First-principles data

| Compound | Case | Method | Remark | Result |
|---|---|---|---|---|
| the reaction CH3CC* → CH3C* + C* on Rh(111) | - | harmonic transition-state theory on RPBE//rev-vdW-DF2 | - | 200 °C forward rate constant, log10(k/s⁻¹) 5.1; 300 °C forward rate constant, log10(k/s⁻¹) 6.4; 400 °C forward rate constant, log10(k/s⁻¹) 7.3; log10(k_rev/s⁻¹) at 300 °C, per site at unit coverages 1.8 |
| the reaction CH2CHCCH* → CHCHCCH* + H* on Mo(110) | - | harmonic transition-state theory on r2SCAN+rVV10//rev-vdW-DF2 | the same calculation in rev-vdW-DF2 missed its lab check on barriers | 200 °C forward rate constant, log10(k/s⁻¹) 8.8; 300 °C forward rate constant, log10(k/s⁻¹) 9.6; 400 °C forward rate constant, log10(k/s⁻¹) 10.2; log10(k_rev/s⁻¹) at 300 °C, per site at unit coverages 5.3; log10 γ at 300 °C, γ = reaction probability per gas-surface collision 0.0 |
| I loss from CH₃I* to give CH₃* and I* on Si-terminated C49-TiSi₂(021) (a axis shortest, b axis longest) | - | harmonic transition-state theory on rev-vdW-DF2 | this method missed its lab check on barriers | 200 °C forward rate constant, log10(k/s⁻¹) 7.4; 300 °C forward rate constant, log10(k/s⁻¹) 8.4; 400 °C forward rate constant, log10(k/s⁻¹) 9.1; log10(k_rev/s⁻¹) at 300 °C, per site at unit coverages -8.7; log10 γ at 300 °C, γ = reaction probability per gas-surface collision -2.4 |
| reaction H2* → 2 H* on Si-terminated CoSi2(111) precovered with 16.1 Si per nm² | lateral cell area: 1.12 nm² | harmonic transition-state theory on rev-vdW-DF2 | this method missed its lab check on clean surfaces' barriers | 200 °C forward rate constant, log10(k/s⁻¹) 2.2; 300 °C forward rate constant, log10(k/s⁻¹) 3.4; 400 °C forward rate constant, log10(k/s⁻¹) 4.2; log10(k_rev/s⁻¹) at 300 °C, per site at unit coverages 0.9; log10 γ at 300 °C, γ = reaction probability per gas-surface collision -7.8 |
| CH₃OH* decomposition to CH₃O* + H* over Ru(0001) in the presence of coadsorbed ethylcyclopentadienyl (EtCp) at 1.3 nm⁻² | lateral cell area: 1.59 nm² | harmonic transition-state theory on r2SCAN+rVV10//rev-vdW-DF2 | the same calculation in rev-vdW-DF2 missed its lab check on clean surfaces' barriers | 200 °C forward rate constant, log10(k/s⁻¹) 8.5; 300 °C forward rate constant, log10(k/s⁻¹) 9.1; 400 °C forward rate constant, log10(k/s⁻¹) 9.6; log10(k_rev/s⁻¹) at 300 °C, per site at unit coverages 2.5 |
| dissociation of adsorbed CH₃CC into adsorbed CH₂CC and adsorbed H on the Ru/Si-terminated (110) surface of CsCl-type RuSi | - | harmonic transition-state theory on optB88-vdW//rev-vdW-DF2 | the same calculation in rev-vdW-DF2 missed its lab check on barriers | 200 °C forward rate constant, log10(k/s⁻¹) 0.0; 300 °C forward rate constant, log10(k/s⁻¹) 2.1; 400 °C forward rate constant, log10(k/s⁻¹) 3.6; log10(k_rev/s⁻¹) at 300 °C, per site at unit coverages 5.3 |
| the reaction Mo(NH3)F* → Mo(NH3)* + F* on Mo/N-terminated β-Mo2N(001) | - | harmonic transition-state theory on RPBE//rev-vdW-DF2 | - | 200 °C forward rate constant, log10(k/s⁻¹) 6.8; 300 °C forward rate constant, log10(k/s⁻¹) 7.8; 400 °C forward rate constant, log10(k/s⁻¹) 8.4 |
| the reaction Ir(cyclo[CCH2CH2CHCHCH2CH2CH])* → Ir* + cyclo[CCH2CH2CHCHCH2CH2CH]* on Ir(111) | - | harmonic transition-state theory on rev-vdW-DF2 | this method missed its lab check on barriers; the barrier may be too low, as DFT didn't follow the whole path; a much lower path may exist; DFT didn't follow the whole path | 200 °C forward rate constant, log10(k/s⁻¹) -5.1; 300 °C forward rate constant, log10(k/s⁻¹) -1.8; 400 °C forward rate constant, log10(k/s⁻¹) 0.5; log10(k_rev/s⁻¹) at 300 °C, per site at unit coverages 7.9 |
| SiHF(ads) → SiH(ads) + F(ads) on Si-terminated tetragonal MoSi₂(112) | - | harmonic transition-state theory on rev-vdW-DF2 | this method missed its lab check on barriers; the surface itself rearranges | 200 °C forward rate constant, log10(k/s⁻¹) 6.9; 300 °C forward rate constant, log10(k/s⁻¹) 7.9; 400 °C forward rate constant, log10(k/s⁻¹) 8.6; log10(k_rev/s⁻¹) at 300 °C, per site at unit coverages 4.9 |
| the reaction cyclo[CCCHCHCH]* → CHCHCCCH* on Co/Si-terminated CoSi(100) precovered with 16.2 Si per nm² | 1.17 nm² cell | harmonic transition-state theory on rev-vdW-DF2 | this method missed its lab check on clean surfaces' barriers; the surface itself rearranges; the layer rearranges into a lower form than its reference; the barrier may be far too high, as the path may not begin at the reactant's lowest pose; the layer is metastable | 200 °C forward rate constant, log10(k/s⁻¹) -17.0; 300 °C forward rate constant, log10(k/s⁻¹) -11.8; 400 °C forward rate constant, log10(k/s⁻¹) -8.2 |
| H-transfer step from adsorbed CH₃CHOH to the Cu(111) surface, CH₃CHOH* → CH₂CHOH* + H* | - | harmonic transition-state theory on optB88-vdW//rev-vdW-DF2 | the same calculation in rev-vdW-DF2 missed its lab check on barriers | 200 °C forward rate constant, log10(k/s⁻¹) 6.9; 300 °C forward rate constant, log10(k/s⁻¹) 8.2; 400 °C forward rate constant, log10(k/s⁻¹) 9.1; log10(k_rev/s⁻¹) at 300 °C, per site at unit coverages 6.7 |
| reaction SiI* → I* + Si* on Si-terminated MnP-type RhSi(011) (axes b < a < c) | - | harmonic transition-state theory on RPBE//rev-vdW-DF2 | - | 200 °C forward rate constant, log10(k/s⁻¹) 10.0; 300 °C forward rate constant, log10(k/s⁻¹) 10.4; 400 °C forward rate constant, log10(k/s⁻¹) 10.7; log10(k_rev/s⁻¹) at 300 °C, per site at unit coverages 10.2 |
| reaction Rh(CH₃)Cl₂* + H* → RhCl₂* + CH₄* on the Al/Rh-terminated RhAl(110) surface | - | harmonic transition-state theory on optB88-vdW//rev-vdW-DF2 | the same calculation in rev-vdW-DF2 missed its lab check on barriers | base-10 logarithm of the per-site forward rate constant in s⁻¹ at 200 °C and unit coverages 5.6; base-10 logarithm of the per-site forward rate constant in s⁻¹ at 300 °C and unit coverages 7.0; base-10 logarithm of the per-site forward rate constant in s⁻¹ at 400 °C and unit coverages 8.0; log10(k_rev/s⁻¹) at 300 °C, per site at unit coverages 0.6 |
| Al(CH₃CH(CH₂)CH₃)Br* decomposition to Al(CH₃CH(CH₂)CH₃)* + Br* on the aluminum-terminated (110) surface of Al₃Ti | - | harmonic transition-state theory on optB88-vdW//rev-vdW-DF2 | the same calculation in rev-vdW-DF2 missed its lab check on barriers | 200 °C forward rate constant, log10(k/s⁻¹) 10.7; 300 °C forward rate constant, log10(k/s⁻¹) 11.0; 400 °C forward rate constant, log10(k/s⁻¹) 11.2; log10(k_rev/s⁻¹) at 300 °C, per site at unit coverages 12.8 |
| CCN* dissociation into CN* and C* on the Si-terminated Mo₃Si(110) surface | - | harmonic transition-state theory on r2SCAN+rVV10//rev-vdW-DF2 | the same calculation in rev-vdW-DF2 missed its lab check on barriers | 200 °C forward rate constant, log10(k/s⁻¹) -5.2; 300 °C forward rate constant, log10(k/s⁻¹) -1.8; 400 °C forward rate constant, log10(k/s⁻¹) 0.5; log10(k_rev/s⁻¹) at 300 °C, per site at unit coverages 6.9 |
| the reaction Ta(CH3)2* → Ta(CH3)* + CH3* on Si-terminated TaSi2(10-12) | - | harmonic transition-state theory on RPBE//rev-vdW-DF2 | - | 200 °C forward rate constant, log10(k/s⁻¹) 11.0; 300 °C forward rate constant, log10(k/s⁻¹) 11.3; 400 °C forward rate constant, log10(k/s⁻¹) 11.5; log10(k_rev/s⁻¹) at 300 °C, per site at unit coverages 6.4 |
| the reaction CHNH* → HCN* + H* on Hf/N-terminated HfN(100) | - | harmonic transition-state theory on optB88-vdW//rev-vdW-DF2 | the same calculation in rev-vdW-DF2 missed its lab check on barriers; the program warned about an electronic state | 200 °C forward rate constant, log10(k/s⁻¹) 0.0; 300 °C forward rate constant, log10(k/s⁻¹) 2.3; 400 °C forward rate constant, log10(k/s⁻¹) 3.9; log10(k_rev/s⁻¹) at 300 °C, per site at unit coverages 0.3 |
| the reaction CHCCHC* → CCHCC* + H* on Al/Ir-terminated IrAl(110) | - | harmonic transition-state theory on r2SCAN+rVV10//rev-vdW-DF2 | the same calculation in rev-vdW-DF2 missed its lab check on barriers; a much lower path may exist | 200 °C forward rate constant, log10(k/s⁻¹) 0.7; 300 °C forward rate constant, log10(k/s⁻¹) 3.0; 400 °C forward rate constant, log10(k/s⁻¹) 4.6; log10(k_rev/s⁻¹) at 300 °C, per site at unit coverages 3.8 |
| reaction Al(acac)* → Al* + acac* on Al/Ni-terminated NiAl(110) | acac: acetylacetonate | harmonic transition-state theory on rev-vdW-DF2 | this method missed its lab check on barriers | 200 °C forward rate constant, log10(k/s⁻¹) -4.6; 300 °C forward rate constant, log10(k/s⁻¹) -1.5; 400 °C forward rate constant, log10(k/s⁻¹) 0.7; log10(k_rev/s⁻¹) at 300 °C, per site at unit coverages 11.1 |
| reaction Cu(Me-amd)* + H* → Cu* + HMe-amd* on Al-terminated θ-CuAl2(001) | HMe-amd: N,N'-dimethylacetamidine, Me-amd: N,N'-dimethylacetamidinate | harmonic transition-state theory on rev-vdW-DF2 | this method missed its lab check on barriers; the surface itself rearranges; only an estimate, as no saddle converged | base-10 logarithm of the per-site forward rate constant in s⁻¹ at 200 °C and unit coverages 0.4; base-10 logarithm of the per-site forward rate constant in s⁻¹ at 300 °C and unit coverages 2.5; base-10 logarithm of the per-site forward rate constant in s⁻¹ at 400 °C and unit coverages 3.9; log10(k_rev/s⁻¹) at 300 °C, per site at unit coverages 4.2 |
| dissociation of Al(CH₃CH(CH₂)CH₃)Cl* into Al(CH₃CH(CH₂)CH₃)* and Cl* on Al/Co-terminated CoAl(110) | - | harmonic transition-state theory on rev-vdW-DF2 | this method missed its lab check on barriers | 200 °C forward rate constant, log10(k/s⁻¹) 10.5; 300 °C forward rate constant, log10(k/s⁻¹) 10.8; 400 °C forward rate constant, log10(k/s⁻¹) 11.1; log10(k_rev/s⁻¹) at 300 °C, per site at unit coverages 9.1 |
| Ti(HI)(NH)I* dissociation into Ti(NH)I* and HI* on the N/Ti-terminated TiN(100) surface | - | harmonic transition-state theory on RPBE//rev-vdW-DF2 | - | 200 °C forward rate constant, log10(k/s⁻¹) 10.0; 300 °C forward rate constant, log10(k/s⁻¹) 10.6; 400 °C forward rate constant, log10(k/s⁻¹) 11.0; log10(k_rev/s⁻¹) at 300 °C, per site at unit coverages 12.5 |
| reaction SiH2OC(CH3)(CHC(CH3)(O))* → acac* + SiH2* on Ni/Si-terminated NiSi(010) (axes b < a < c) | acac: acetylacetonate | harmonic transition-state theory on rev-vdW-DF2 | this method missed its lab check on barriers | 200 °C forward rate constant, log10(k/s⁻¹) 11.7; 300 °C forward rate constant, log10(k/s⁻¹) 11.9; 400 °C forward rate constant, log10(k/s⁻¹) 12.1; log10(k_rev/s⁻¹) at 300 °C, per site at unit coverages 7.5 |
| cleavage of CHCHCHCHCHC* into CHCHCHC* and C₂H₂* on γ-TiAl(110) terminated by Al | - | harmonic transition-state theory on optB88-vdW//rev-vdW-DF2 | the same calculation in rev-vdW-DF2 missed its lab check on barriers | 200 °C forward rate constant, log10(k/s⁻¹) 4.4; 300 °C forward rate constant, log10(k/s⁻¹) 6.0; 400 °C forward rate constant, log10(k/s⁻¹) 7.2; log10(k_rev/s⁻¹) at 300 °C, per site at unit coverages -0.4 |